Computed values

crystal & space group & case & method & ¹¹⁹Sn Mössbauer isomer shift [mm/s] \\
\hline
Sn(BF4)2 (tin(II) tetrafluoroborate) & #126 & - & r2SCAN, calibrated & 4.88 \\
CoSn3F3 & #221 & - & r2SCAN+rVV10, calibrated & 2.70 \\
Sn(PF6)2 & Fd-3m & - & r2SCAN, calibrated & 4.81 \\
CoSn6IrF6 & #148 & - & r2SCAN+rVV10, calibrated & 2.59 \\
gamma-stannous fluoride & #92 & - & r2SCAN+rVV10, calibrated & 3.55 \\
CaCu2SnGeTe4 & #1 & element: Sn & r2SCAN+rVV10, calibrated & 3.50 \\
Sn3IrF3 & R-3c & - & r2SCAN+rVV10, calibrated & 2.48 \\